DFT results

We ran transition-state theory on optB88-vdW//r2SCAN+rVV10 on (cyclopentadienyl)tris(dimethylamido)hafnium adsorbed on 4H-SiC(0001), with one OH on each top Si atom (0.98 nm² cell, gas at 10 Pa) (remark: not checked against measurements; on the hexagonally stacked one of this polytype's two terraces) and found that its log10(θ) at adsorption-desorption equilibrium for the intact molecule, 250 °C, reactions ignored is -6.7. We ran transition-state theory on optB88-vdW//r2SCAN+rVV10 on tricarbonyl(trimethylenemethane)ruthenium adsorbed on W-terminated WC(0001), bare (10 Pa gas pressure, 0.88 nm² cell) (remark: not checked against measurements; the adsorbed molecule has a nearly broken bond) and found that its log10(θ) at adsorption-desorption equilibrium for the intact molecule, 250 °C, reactions ignored is 0.0. When H2O adsorbed on a full inhibitor layer of butylphosphonic acid (bound by BuPO3H2 + OH* → PC4H10O3* + H2O; 1.4 per nm²) on amorphous WO$_{3}$ with an OH density of 4.1 nm⁻², as a model of native W oxide (10 Pa gas pressure, 1.46 nm² cell) is calculated with transition-state theory on rev-vdW-DF2//r2SCAN+rVV10 (remark: r2SCAN+rVV10 missed its lab check on layers' densities and losses; one patch of a glass that a learned potential made), the log10(θ) at adsorption-desorption equilibrium for the intact molecule, 250 °C, reactions ignored is -6.9. We ran transition-state theory on HSE06-D3(BJ)//r2SCAN+rVV10 on H2 adsorbed on β-Si3N4(0001) with 6.0 OH and 6.0 NH per nm², carrying the product of O-H* + Mo(C6H6)2 → O-Mo(C6H6)(C6H6·H)* (10 Pa gas pressure, 1.50 nm² cell) (remark: not checked against measurements; the slab has a lower form) and found that its log10(θ) at adsorption-desorption equilibrium for the intact molecule, 250 °C, reactions ignored is -7.5. When H2 adsorbed on wurtzite CoO(0001) with 5.7 bridging OH per nm² (a model of cobalt's native oxide), carrying the product of RuCp2 → C10H9Ru* + H* (by C-H scission, and then H2O leaves to the gas, taking the surface's OH with it) (10 Pa gas pressure, 1.40 nm² cell) is calculated with transition-state theory on HSE06-D3(BJ)//r2SCAN+rVV10 (remark: not checked against measurements; the precursor's own reaction is doubtful), the log10(θ) at adsorption-desorption equilibrium for the intact molecule, 250 °C, reactions ignored is -7.5. When tris(cyclopentadienyl)lanthanum adsorbed on a full inhibitor layer of aniline (bound by aniline → C6H6N* + ½ H2; 4.5 per nm²) on clean (100)-oriented TiN surface (10 Pa gas pressure, 1.78 nm² cell) is calculated with transition-state theory on optB88-vdW//r2SCAN+rVV10 (remark: not checked against measurements; its electronic state is in doubt; with estimated vibrations), the log10(θ) at adsorption-desorption equilibrium for the intact molecule, 250 °C, reactions ignored is -5.0. We ran transition-state theory on r2SCAN+rVV10 on MoCl5 adsorbed on a full inhibitor layer of (dimethylamino)trimethylsilane (bound by SiMe3(NMe2) → SiC5H14N* + ½ H2; 1.9 per nm²), less one molecule per cell, on pristine Cu(110) (10 Pa gas pressure, 1.08 nm² cell) (remark: not checked against measurements; the inhibitors move aside, over an unknown barrier; with estimated vibrations) and found that its log10(θ) at adsorption-desorption equilibrium for the intact molecule, 400 °C, reactions ignored is 0.0. We ran transition-state theory on rev-vdW-DF2//r2SCAN+rVV10 on bis(cyclopentadienyl)nickel adsorbed on a full inhibitor layer of aniline (bound by aniline → C6H6N* + ½ H2; 1.9 per nm²) on pristine Ru(0001) (10 Pa gas pressure, 1.57 nm² cell) (remark: not checked against measurements; with estimated vibrations) and found that its log10(θ) at adsorption-desorption equilibrium for the intact molecule, 250 °C, reactions ignored is -6.4. We ran transition-state theory on rev-vdW-DF2//r2SCAN+rVV10 on trichloro(cyclopentadienyl)hafnium adsorbed on a full inhibitor layer of acetylacetone (enol) (bound by Hacac + OH* → C5H7O2* + H2O; 3.3 per nm²), less one molecule per cell, on amorphous HfO2 with 6.7 OH per nm² (1.19 nm² cell, gas at 10 Pa) (remark: not checked against measurements; one patch of a glass that a learned potential made; with estimated vibrations) and found that its log10(θ) at adsorption-desorption equilibrium for the intact molecule, 250 °C, reactions ignored is -10.6. When bis(ethylcyclopentadienyl)ruthenium adsorbed on a full inhibitor layer of (dimethylamino)trimethylsilane (bound by SiMe3(NMe2) + H* → SiC3H9* + C2H7N; 2.5 per nm²) on amorphous Si2N2O with 1.7 NH2, 3.4 OH and 3.4 NH per nm² (1.18 nm² cell, gas at 10 Pa) is calculated with transition-state theory on r2SCAN+rVV10 (remark: not checked against measurements; one patch of a glass that a learned potential made; the slab has a lower form; with estimated vibrations), the log10(θ) at adsorption-desorption equilibrium for the intact molecule, 250 °C, reactions ignored is -8.7. We ran transition-state theory on optB88-vdW//r2SCAN+rVV10 on Mo(CO)6 adsorbed on a full inhibitor layer of hexanethiol (bound by HexSH → C6H13S* + ½ H2; 5.9 per nm²) on pristine Mo(110) (10 Pa gas pressure, 1.54 nm² cell) (remark: not checked against measurements; with estimated vibrations) and found that its log10(θ) at adsorption-desorption equilibrium for the intact molecule, 250 °C, reactions ignored is -8.7. We ran transition-state theory on optB88-vdW//r2SCAN+rVV10 on tris(cyclopentadienyl)lanthanum adsorbed on a full inhibitor layer of (dimethylamino)trimethylsilane (bound by SiMe3(NMe2) → SiC5H14N* + ½ H2; 2.0 per nm²), less one molecule per cell, on pristine W(110) (10 Pa gas pressure, 1.48 nm² cell) (remark: not checked against measurements; with estimated vibrations) and found that its log10(θ) at adsorption-desorption equilibrium for the intact molecule, 250 °C, reactions ignored is 0.0.